{"formula": "triclinic AlTlCu2SeS3", "sg": "P1, triclinic", "xc": "PBEsol", "G_VRH [GPa]": 26.50, "VRH Young's modulus [GPa]": 70.95, "maximum zone-centre vibrational frequency of the computational cell [cm^-1]": 406.1, "energy of mixing ΔE_mix (reference states: Cu2TlAlSe4 and Cu2TlAlS4, both in space group I-4) [meV/atom]": 2.230, "Poisson's ratio (Voigt–Reuss–Hill average)": 0.339, "longitudinal wave speed cL in a polycrystal [km/s]": 4.493}
{"formula": "tetragonal Ru2LaSiGeN", "sg": "I4mm, tetragonal", "xc": "r2SCAN", "average DOS within approximately ±0.4 eV of the Fermi level [states/eV per atom]": 0.399, "maximum zone-centre vibrational frequency of the computational cell [cm^-1]": 895.2}